First-principles data

r²SCAN+rVV10 run on Co(0001)-(1×1)-H with H in fcc sites, bis(ethylcyclopentadienyl)ruthenium adsorbed, 0.84 nm² surface unit cell (remark: crowded by its periodic images) finished: shortest distance from the molecule's H to the surface's Co = 2.81 Å, net Bader charge of the adsorbed molecule = 0.03 e